first intermediate in the aqueous cleavage of the Si-N bond of Si(NH2)2F-NHSiH3 (a cluster model of silicon nitride) by water (helped by F⁻), 3 further explicit waters, etchant at 1 mol/L, associative path; at this point: adduct by B3LYP-D4/C-PCM → distance between the central Si and the leaving N 1.746 Å, silicon–oxygen distance in the new bond 1.822 Å, angle θ between the newly formed bond and the bond to the leaving group (LG) 91 degrees
second transition state in the aqueous cleavage of the Si-N bond of Si(OH)3-N(SiH3)2 (a cluster model of silicon nitride) by acid hydrolysis with H3O⁺, 3 further explicit waters, etchant at 1 mol/L, associative path; at this point: Si-N breaks and H transfer by B3LYP-D4/C-PCM → distance between the central Si and the leaving N 2.406 Å, imaginary frequency magnitude 211 cm⁻¹
third transition state of the Si-N bond rupture mechanism in the wet etching of SiCN by aqueous OH⁻ (cluster model Si(NH₂)₃-NHSi(CH₃)₃), 3 further explicit waters, etchant at 1 mol/L, associative path; at this point: Si-N breaks by B3LYP-D4/C-PCM → distance between the central Si and the leaving N 2.443 Å, imaginary frequency magnitude 105 cm⁻¹
first transition structure in the reaction where HF cleaves the Si–N bond of Si(NH₂)F₂–N(SiH₃)₂ (a molecular model of silicon nitride) in water, 3 further explicit waters, etchant at 1 mol/L, associative path; at this point: Si-F forms and 4 H transfers by B3LYP-D4/C-PCM → distance between the central Si and the leaving N 1.708 Å, imaginary frequency magnitude 161 cm⁻¹, bond-forming Si–F distance 2.371 Å, angle between the forming bond and the leaving-group bond 82 degrees